Calculations on an In atom (neighbours O at 2.10, 2.13, 2.18, 2.25 and 2.30 Å; H at 2.05 Å; nearest metal Zn at 2.72 Å; 2.05 Å from the defect) at interstitial H (charge 0; as H on metal; nearest metals Zn at 1.8 Å, In at 2.0 Å, Zn at 2.8 Å, Zn at 2.9 Å and Zn at 3.0 Å) in indium zinc oxide (amorphous, 1 In per 5 Zn) with HSE06 on r²SCAN geometries (remark: a learned potential made the glass; the structure isn't a minimum in HSE06; this method's Ga and In couplings were 30 to 70% too small in two measured radicals; the isotropic part lacks core polarization; this form is never the stable one in HSE06) yield an isotropic ¹¹⁵In hyperfine coupling of -210 MHz, a principal ¹¹⁵In hyperfine value (smallest in size) of -157 MHz, a principal ¹¹⁵In hyperfine value (middle in size) of -235 MHz and a principal ¹¹⁵In hyperfine value (largest in size) of -240 MHz.
With r2SCAN, we obtain for an In atom (neighbours O at 2.11, 2.12, 2.13, 2.15 and 2.25 Å; nearest metal Zn at 2.99 Å; 2.02 Å from the defect) at an O vacancy holding one H (charge 0; as H on metal; the missing O was bonded to 2 In and 2 Zn; nearest metals In at 1.8 Å, In at 2.0 Å, In at 2.5 Å, Zn at 2.5 Å and Zn at 2.8 Å) in a-In–Ga–Zn–O with cation ratio In:Ga:Zn = 5:1:6 (remark: not checked against measurements; a learned potential made the glass; it may ionize in a larger cell; this method's Ga and In couplings were 30 to 70% too small in two measured radicals; the isotropic part lacks core polarization; this form is never the stable one in HSE06) an isotropic ¹¹⁵In hyperfine coupling of 790 MHz, a principal ¹¹⁵In hyperfine value (smallest in size) of 750 MHz, a principal ¹¹⁵In hyperfine value (middle in size) of 753 MHz and a principal ¹¹⁵In hyperfine value (largest in size) of 866 MHz.
Calculations on an In atom (neighbours O at 2.06, 2.07, 2.10, 2.16 and 2.21 Å; nearest metal Ga at 2.99 Å; 2.66 Å from the defect) at an O vacancy (charge +1; the missing O was bonded to 2 In, 1 Ga and 1 Zn; nearest metals Zn at 1.7 Å, Ga at 1.9 Å, In at 2.3 Å, In at 2.7 Å and Zn at 3.8 Å) in low-density non-crystalline InGaZnO₄ (mass density 5.53 g/cm³) with LAK on r²SCAN geometries (remark: not checked against measurements; a learned potential made the glass; the isotropic part lacks core polarization; this form is never the stable one in HSE06) yield an isotropic ¹¹⁵In hyperfine coupling of -71.3 MHz, a principal ¹¹⁵In hyperfine value (smallest in size) of -63.6 MHz, a principal ¹¹⁵In hyperfine value (middle in size) of -74.5 MHz and a principal ¹¹⁵In hyperfine value (largest in size) of -75.8 MHz.
With HSE06 on r²SCAN geometries, we obtain for an In atom (neighbours O at 2.08, 2.08, 2.11 and 2.14 Å; H at 1.97 Å; nearest metal In at 3.00 Å; 1.97 Å from the defect) at interstitial H (charge 0; as H on metal; nearest metals Zn at 1.9 Å, In at 2.0 Å, Ga at 2.6 Å, In at 2.9 Å and Zn at 3.0 Å) in a-In–Ga–Zn–O with cation ratio In:Ga:Zn = 3:1:2 (remark: a learned potential made the glass; the structure isn't a minimum in HSE06; this method's Ga and In couplings were 30 to 70% too small in two measured radicals; the isotropic part lacks core polarization; this form is never the stable one in HSE06) an isotropic ¹¹⁵In hyperfine coupling of -330 MHz, a principal ¹¹⁵In hyperfine value (smallest in size) of -276 MHz, a principal ¹¹⁵In hyperfine value (middle in size) of -348 MHz and a principal ¹¹⁵In hyperfine value (largest in size) of -365 MHz.
With HSE06 on r²SCAN geometries, we obtain for an In atom (neighbours O at 2.08, 2.08, 2.12, 2.14 and 2.18 Å; nearest metal Zn at 3.09 Å; 4.63 Å from the defect) at an O vacancy (charge +1; the missing O was bonded to 3 In; nearest metals In at 2.0 Å, In at 2.1 Å, In at 2.9 Å, In at 3.2 Å and In at 3.7 Å) in indium zinc oxide (amorphous, 2 In per 1 Zn) (remark: not checked against measurements; a learned potential made the glass; it may ionize in a larger cell; this method's Ga and In couplings were 30 to 70% too small in two measured radicals; the isotropic part lacks core polarization; this form is never the stable one in HSE06) an isotropic ¹¹⁵In hyperfine coupling of 110 MHz, a principal ¹¹⁵In hyperfine value (smallest in size) of 108 MHz, a principal ¹¹⁵In hyperfine value (middle in size) of 108 MHz and a principal ¹¹⁵In hyperfine value (largest in size) of 113 MHz.
With HSE06 on r²SCAN geometries, we obtain for an In atom (neighbours O at 2.05, 2.13, 2.17, 2.26 and 2.29 Å; nearest metal Zn at 3.09 Å; 4.66 Å from the defect) at an O vacancy (charge +1; the missing O was bonded to 3 In and 1 Ga; nearest metals In at 1.9 Å, In at 2.3 Å, In at 2.5 Å, Ga at 2.8 Å and In at 3.8 Å) in a-In–Ga–Zn–O with cation ratio In:Ga:Zn = 3:2:1 (remark: not checked against measurements; a learned potential made the glass; it may ionize in a larger cell; this method's Ga and In couplings were 30 to 70% too small in two measured radicals; the isotropic part lacks core polarization; this form is never the stable one in HSE06) an isotropic ¹¹⁵In hyperfine coupling of 261 MHz, a principal ¹¹⁵In hyperfine value (smallest in size) of 257 MHz, a principal ¹¹⁵In hyperfine value (middle in size) of 258 MHz and a principal ¹¹⁵In hyperfine value (largest in size) of 269 MHz.
Calculations on an In atom (neighbours O at 2.07, 2.12, 2.12, 2.18 and 2.18 Å; nearest metal Zn at 2.91 Å; 4.66 Å from the defect) at an O vacancy holding one H (charge 0; as H on metal; the missing O was bonded to 1 Ga and 3 Zn; nearest metals Zn at 1.8 Å, Ga at 1.8 Å, Zn at 2.9 Å, Zn at 3.4 Å and Zn at 3.4 Å) in a-In–Ga–Zn–O with cation ratio In:Ga:Zn = 1:1:2 with HSE06 on r²SCAN geometries (remark: not checked against measurements; a learned potential made the glass; this method's Ga and In couplings were 30 to 70% too small in two measured radicals; the isotropic part lacks core polarization; this form is never the stable one in HSE06) yield an isotropic ¹¹⁵In hyperfine coupling of 41.2 MHz, a principal ¹¹⁵In hyperfine value (smallest in size) of 38.5 MHz, a principal ¹¹⁵In hyperfine value (middle in size) of 39.0 MHz and a principal ¹¹⁵In hyperfine value (largest in size) of 46.1 MHz.
With LAK on r²SCAN geometries, we obtain for an In atom (neighbours O at 2.03, 2.17, 2.18, 2.18 and 2.20 Å; nearest metal Zn at 2.77 Å; 2.17 Å from the defect) at an O vacancy (charge +1; the missing O was bonded to 1 In, 1 Ga and 1 Zn; nearest metals Zn at 1.7 Å, Ga at 2.0 Å, In at 2.2 Å, Ga at 2.8 Å and Zn at 3.5 Å) in a-In–Ga–Zn–O with cation ratio In:Ga:Zn = 2:1:1 (remark: not checked against measurements; a learned potential made the glass; it may ionize in a larger cell; the isotropic part lacks core polarization; this form is never the stable one in HSE06) an isotropic ¹¹⁵In hyperfine coupling of 425 MHz, a principal ¹¹⁵In hyperfine value (smallest in size) of 381 MHz, a principal ¹¹⁵In hyperfine value (middle in size) of 384 MHz and a principal ¹¹⁵In hyperfine value (largest in size) of 512 MHz.
With r2SCAN, we obtain for an In atom (neighbours O at 2.11, 2.14, 2.16, 2.20, 2.22 and 2.28 Å; nearest metal Zn at 2.92 Å; 2.82 Å from the defect) at interstitial H (charge 0; as H on metal; nearest metals Zn at 1.7 Å, In at 2.0 Å, Zn at 2.3 Å, In at 2.8 Å and In at 2.9 Å) in indium zinc oxide (amorphous, 1 In per 2 Zn) (remark: a learned potential made the glass; the structure isn't a minimum in HSE06; this method's Ga and In couplings were 30 to 70% too small in two measured radicals; the isotropic part lacks core polarization; this form is never the stable one in HSE06) an isotropic ¹¹⁵In hyperfine coupling of -40.4 MHz, a principal ¹¹⁵In hyperfine value (smallest in size) of -40.0 MHz, a principal ¹¹⁵In hyperfine value (middle in size) of -40.3 MHz and a principal ¹¹⁵In hyperfine value (largest in size) of -41.1 MHz.
With LAK on r²SCAN geometries, we obtain for an In atom (neighbours O at 2.09, 2.11, 2.20, 2.25 and 2.32 Å; H at 2.00 Å; nearest metal In at 2.98 Å; 2.0 Å from the defect) at an O vacancy holding one H (charge 0; as H on metal; the missing O was bonded to 1 In and 2 Ga; nearest metals Ga at 1.8 Å, Ga at 1.9 Å, In at 2.2 Å, Ga at 3.5 Å and Ga at 3.8 Å) in a-In–Ga–Zn–O with cation ratio In:Ga:Zn = 2:3:1 (remark: not checked against measurements; a learned potential made the glass; the isotropic part lacks core polarization; this form is never the stable one in HSE06) an isotropic ¹¹⁵In hyperfine coupling of -112 MHz, a principal ¹¹⁵In hyperfine value (smallest in size) of -105 MHz, a principal ¹¹⁵In hyperfine value (middle in size) of -114 MHz and a principal ¹¹⁵In hyperfine value (largest in size) of -119 MHz.
Calculations on an In atom (neighbours O at 2.09, 2.09, 2.13, 2.23 and 2.40 Å; nearest metal Zn at 3.02 Å; 5.68 Å from the defect) at an O vacancy (charge +1; the missing O was bonded to 1 Ga and 2 Zn; nearest metals Zn at 1.8 Å, Ga at 1.8 Å, Ga at 2.8 Å, Zn at 2.9 Å and Zn at 3.4 Å) in a-In–Ga–Zn–O with cation ratio In:Ga:Zn = 1:3:6 with LAK on r²SCAN geometries (remark: not checked against measurements; a learned potential made the glass; it may ionize in a larger cell; the isotropic part lacks core polarization; this form is never the stable one in HSE06) yield an isotropic ¹¹⁵In hyperfine coupling of 48.6 MHz, a principal ¹¹⁵In hyperfine value (smallest in size) of 48.0 MHz, a principal ¹¹⁵In hyperfine value (middle in size) of 48.1 MHz and a principal ¹¹⁵In hyperfine value (largest in size) of 49.6 MHz.
With HSE06 on r²SCAN geometries, we obtain for an In atom (neighbours O at 2.09, 2.14, 2.14, 2.18, 2.19 and 2.47 Å; nearest metal In at 3.24 Å; 4.74 Å from the defect) at an O vacancy holding one H (charge 0; as H on metal; the missing O was bonded to 2 In and 1 Ga; nearest metals In at 2.0 Å, In at 2.1 Å, In at 3.4 Å, In at 3.5 Å and In at 3.7 Å) in indium gallium oxide (amorphous, 3 In per 1 Ga) (remark: not checked against measurements; a learned potential made the glass; this method's Ga and In couplings were 30 to 70% too small in two measured radicals; the isotropic part lacks core polarization; this form is never the stable one in HSE06) an isotropic ¹¹⁵In hyperfine coupling of 48.5 MHz, a principal ¹¹⁵In hyperfine value (smallest in size) of 45.3 MHz, a principal ¹¹⁵In hyperfine value (middle in size) of 45.9 MHz and a principal ¹¹⁵In hyperfine value (largest in size) of 54.2 MHz.